Calculated properties

| Compound | System | Theory | Remark | Result |
|---|---|---|---|---|
| amorphous iron-boron-phosphorus (77 at.% Fe, 14 at.% B and 9 at.% P) | - | DFT-r2SCAN | a learned potential made the glass | harmonic heat capacity (100 K) 0.241 J/(g K); harmonic heat capacity (150 K) 0.339 J/(g K); harmonic heat capacity (200 K) 0.398 J/(g K); harmonic heat capacity (250 K) 0.434 J/(g K); harmonic heat capacity (300 K) 0.457 J/(g K); harmonic heat capacity (400 K) 0.484 J/(g K) |
| amorphous LaAlO3 | Fe on Al's site, mean over sites | DFT-HSE06 | this method missed its lab check; a learned potential made the glass; only 3 of 6 sites gave a value; often inside a band | vertical level above valence band (charge 0 to +1) -0.13 eV; vertical level below conduction band (charge 0 to +1) 5.38 eV |